DFT results

Compound & System & Theory & Mean 2D Young's modulus [N/m] \\
\hline
BN & 2D sheet & PBE+D3(BJ) & 276.5 \\